Computed values

## Nb_4/TiO2(110) (rutile, clean surface), lowest-energy 3D or upright configuration
r2SCAN+rVV10 results
remark: depends on the slab's thickness
shortest Nb-Nb distance within the cluster: 2.51 Å
shortest distance to a surface O atom: 2.03 Å
net Bader charge on the cluster: 2.59 e
net Hirshfeld spin moment on the cluster: 0.5 μB
adhesion energy against the free cluster frozen in this shape (positive if bound): 9.41 eV